{"formula": "hexagonal CaH2", "xc": "r2SCAN", "remark": "has imaginary modes", "maximum imaginary frequency in the phonon spectrum (given as negative) [cm^-1]": -534, "maximum phonon frequency [cm^-1]": 1282, "highest Γ-point LO phonon wavenumber [cm^-1]": 1282}
{"formula": "ordered RuSb0.5As1.5", "sg": "Pm, No. 6", "xc": "r2SCAN", "remark": "signs depend on the cell's orientation", "ionic contribution to the electro-optic coefficient r11 [pm/V]": -0.32, "ionic contribution to the electro-optic coefficient r23 [pm/V]": -0.26, "ionic contribution to the electro-optic coefficient r13 [pm/V]": -0.22, "ionic contribution to the electro-optic coefficient r53 [pm/V]": 0.13, "ionic contribution to the electro-optic coefficient r33 [pm/V]": -0.20, "ionic contribution to the electro-optic coefficient r51 [pm/V]": -0.08}
{"formula": "BaTiGe2O7", "sg": "C2", "case": "at 600 K", "xc": "r2SCAN", "cutoff frequency for 50% of the phonon heat transport in 100 nm grains [cm^-1]": 83, "cutoff frequency for 90% of the phonon heat transport in 100 nm grains [cm^-1]": 347}
{"formula": "Sr2Cu(AsO4)2", "sg": "C2/m, No. 12", "xc": "r2SCAN", "NN As–O separation [Å]": 1.66, "NN Cu–O separation [Å]": 1.94, "NN Sr–O separation [Å]": 2.45}
{"formula": "LiCuF4", "sg": "P21/c", "xc": "r2SCAN", "F_vib including zero-point energy at 50 K [meV atom⁻¹]": 56, "F_vib including zero-point energy at 100 K [meV atom⁻¹]": 54, "F_vib including zero-point energy at 200 K [meV atom⁻¹]": 43, "F_vib including zero-point energy at 298 K [meV atom⁻¹]": 23, "F_vib including zero-point energy at 600 K [meV atom⁻¹]": -76, "F_vib including zero-point energy at 1000 K [meV atom⁻¹]": -263}
{"formula": "herbertsmithite (Cu3Zn(OH)6Cl2)", "xc": "r2SCAN", "heat of formation [eV/atom]": -1.03}
{"formula": "BiCuP2Se6", "sg": "R-3, No. 148", "case": "at 300 K", "xc": "r²SCAN+rVV10", "cutoff frequency for 50% of the phonon heat transport in 100 nm grains [cm^-1]": 31, "cutoff frequency for 90% of the phonon heat transport in 100 nm grains [cm^-1]": 72}
{"formula": "PdO2", "sg": "P63mc, No. 186", "case": "at 300 K", "xc": "r²SCAN+rVV10", "lattice thermal conductivity along the a axis within a single 100 nm grain [W/(m·K)]": 100, "κ_L ∥ b (within one 100 nm grain) [W/(m·K)]": 100, "intragrain lattice thermal conductivity along c for a grain size of 100 nm [W/(m·K)]": 2.4}